First-principles data

When a surface Zr atom (bonded to 6 O, and to O of the adsorbate; 0.8 Å below the adsorbate-free surface's top heavy atom) beside adsorbed atomic O on pristine (-111) facet of m-ZrO2 (coverage = 0.75/nm2) is calculated with r²SCAN+rVV10, the d_min(Zr–O) is 2.00 angstrom, the distance from Zr to its farthest bonded O neighbor is 2.29 angstrom and the zirconium–oxygen bond distance to the adsorbate is 2.29 angstrom.